antiperovskite BPbSc₃
functional: PBEsol
enthalpy of formation: -0.57 eV/atom

CdZn4O5 in R3m
functional: PBE
enthalpy of formation: -1.32 eV/atom

CsMoO3 in Pm-3m
functional: PBE
remark: doubtful: it includes the strain energy of another functional's geometry
enthalpy of formation: -1.70 eV/atom

tetragonal AlC₂LuZn in No. 115
functional: optB88-vdW
remark: doubtful: it includes the strain energy of another functional's geometry
enthalpy of formation: -0.01 eV/atom

W2NbSi6 in C2/m
functional: PET-OMat-S (machine-learned potential)
enthalpy of formation: -0.37 eV/atom

trigonal ordered Mg₀.₂₅Cd₀.₂₅Zn₀.₅S in No. 156, P3m1 order with 10% unlike pairs
functional: r2SCAN
enthalpy of formation: -1.08 eV/atom

trigonal Ag₆Al₅GaO₁₂ in No. 162
functional: PBEsol
enthalpy of formation: -1.94 eV/atom

cubic F₆GeNaTl in No. 216
functional: PBE
enthalpy of formation: -2.45 eV/atom

monoclinic BiS₄V in No. 10
functional: LDA
remark: doubtful: it includes the strain energy of another functional's geometry
enthalpy of formation: -0.63 eV/atom

monoclinic Hg₃K₂Pb₂S₈ in No. 5
functional: r²SCAN+D3(BJ)
enthalpy of formation: -0.54 eV/atom

beta-Ge3N4 in P63/m, started as P63
functional: PBEsol
remark: doubtful: it includes the strain energy of another functional's geometry
enthalpy of formation: -0.20 eV/atom
expt.: Ge3N4 (phase not stated): formation enthalpy -15.1 kcal/mol (298 K)

rhombohedral As₅BGa₄ in No. 160
functional: PET-OMAD-S (machine-learned potential)
enthalpy of formation: -0.13 eV/atom

tetragonal AuBiCs₂I₆ in No. 123
functional: MACE-MPA-0 (machine-learned potential)
enthalpy of formation: -0.94 eV/atom

rhombohedral Ge₄N₈SiZr in No. 160
functional: LDA
remark: doubtful: it includes the strain energy of another functional's geometry
enthalpy of formation: -0.63 eV/atom

Lu3Cr2Si3 in Cmcm
functional: PBE
enthalpy of formation: -0.54 eV/atom

monoclinic CoIr₇Ti₄ in No. 12
functional: r2SCAN
remark: doubtful: it includes the strain energy of another functional's geometry
enthalpy of formation: -0.41 eV/atom